Simulation summary

Calculations on magnesium titanium tantalum nitride (Mg<sub>4</sub>Ti<sub>2</sub>Ta<sub>3</sub>N<sub>9</sub>) (space group P-3m1) with r2SCAN meta-GGA yield a computed VBM–CBM gap of 0.00 eV.